Formula  System  Functional  Remark  Result
β-Si3N4  Al_Si-Ti_Si associate, charge -1, atom: Ti with 4 N at 1.83 to 1.90 Å, part of the defect  HSE06 ΔSCF on r²SCAN geometries  such values missed their lab check, which had only other elements  Ti 2p BE shift referenced to the titanium-on-silicon defect with charge 0 -0.73 eV
monoclinic HfO2(001) sandwiched between Ti3AlC(001) electrodes  Ti atom (bonded to 2 C at 2.02 Å, 1 F at 2.14 Å and 2 Al at 2.77 to 2.88 Å; bonded to the added F; 2.1 Å into the electrode from the electrode's other outer plane) at interstitial F (4.1 Å into the electrode from the electrode's outer plane) in a stack  LAK ΔSCF on r²SCAN geometries  atoms' shifts narrowly missed their lab check; one small model of the interface; the stack's own moments are left out  change in the same atom's Ti 2p binding energy on introducing the defect 0.24 eV